First-principles data

At the r2SCAN+D3 level, chalcopyrite CdSiAs2 in I-42d (remark: of the electrons alone, at long wavelengths) shows a refractive index of 3.35 and a birefringence of 0.0182.